Simulation summary

compound	space group	theory	remark	energy of mixing from Pb3SSe2 and Sn3SSe2 in the Immm structure [meV/atom]
Sn₅PbS₂Se₄	C2/m	hybrid DFT (HSE06)	doubtful: it includes the strain energy of another functional's geometry	5.064